* gaseous MoBr3: ωB97M-V//ωB97X-D3(BJ) ground-state spin multiplicity 4
* HCl adsorbed on fluorinated α-Al2O3(0001), with 5.1 terminal F and 5.1 bridging F per nm², coverage 0.73 per nm², intact: HSE06-D3//r2SCAN+rVV10 (remark: not checked against measurements) adsorption energy (negative if bound) -0.39 eV
* dissociation of an isolated AlHI2 molecule into AlHI and I⁻ upon capture of a free electron: r2SCAN-D4//ωB97X-D3(BJ) (remark: not checked against measurements) thermochemical threshold energy at 0 K 0.39 eV
* wurtzite aluminium nitride, arsenic incorporated on the aluminum sublattice (AsAl), charge +1, spin 1/2, about Cs symmetry, nucleus: N with 3 Al at 1.88 to 1.91 Å and 1 As at 2.04 Å, with the most spin: r2SCAN on HSE06 geometries (remark: this charge is never the stable one; in a test radical the isotropic part was over 25% off the all-electron value) isotropic ¹⁴N hyperfine coupling a 83.6 MHz, axial ¹⁴N hyperfine coupling b (A∥ = a + 2b) 12.9 MHz